Computed values

rev-vdW-DF2 gives GaZnTi (space group #187) (remark: doubtful: it includes the strain energy of another functional's geometry) a ΔHf of -0.3 eV per atom.